Simulation summary

r2SCAN+SOC run on Hf2Zn2Ga [Cmmm] finished: mean atomic volume = 17.0 Å³ per atom